Calculated properties

Calculations on Ge_Si close to the SiO2–Si3N4 interface (0.9 Å deep in the a-SiO2 layer measured from interface 2, bonded to 1 N and 3 O) with hybrid DFT (HSE06) (remark: one site in one model; a metastable level; this method missed its lab check) yield an unrelaxed trap level (-1 → 0, initial-state geometry) above the valence band top of amorphous Si3N4 of 1.14 eV, a relaxation energy after the vertical transition from charge -1 to 0 of 2.19 eV and a mass-weighted distortion ΔQ (0/-1) of 5.3 amu^½ Å.